Formula, Symmetry, System, experiment, Method, Remark, Result
YScIr, P-62m, "(10-10) surface, 12.2 Å film", -, PBEsol, -, work function Φ 3.0 eV
HfTiZrS3Se3, R3, -, -, LDA, -, cell volume per atom 21 Å3/atom
Pd2AsSe, P21/c, "(001) surface, 8.5 Å film", -, HSE06, doubtful: it includes the strain energy of another functional's geometry, surface energy 0.7 J/m2
WMo11, Immm, "point defect V_{Mo}^× (site 2 of 5), 24-atom cell", -, PBEsol, -, average DOS within approximately ±0.4 eV of the Fermi level 0.678 states/eV per atom
MoPt4Ni3, C2/m, -, -, vdW-DF-cx, -, average DOS within approximately ±0.4 eV of the Fermi level 1.388 states/eV per atom; largest local spin magnetic moment μ_spin 0.293 Bohr magnetons
ordered ScP0.5As0.5, R-3m, "(11-20) surface, 5.6 Å film", -, r2SCAN, -, calculated bandgap 0.0 eV
LiBa4B3N6, Im-3m, -, -, HSE06, -, average electron effective mass 0.38 m_0
Mg2GeO4 (magnesium orthogermanate), Pbam, -, "Mg2GeO4 (spinel, Fd-3m): optical gap = 5.1 eV (film, spectroscopic ellipsometry)", PBEsol, doubtful: this method may have relaxed the cell to another structure than the given one, calculated largest gap near EF 3.323 eV; calculated E_gap (HOMO-LUMO) 3.323 eV
Bi3Te4, -, "point defect I_{Te} (6-fold site) in a sheet, 25% I", -, vdW-DF-C09, doubtful, work function Φ 4.5 eV
CaTl3, Pm-3m, "(311) surface, 8.6 Å film", -, r2SCAN, -, work function Φ 3.2 eV
Sr3RhIn3Sn2, P-62m, -, -, TM, -, calculated bandgap 0.0 eV
CoNi2Au3Sn6, C2/m, "(100) surface, 19.0 Å film", -, r2SCAN, -, work function Φ 4.6 eV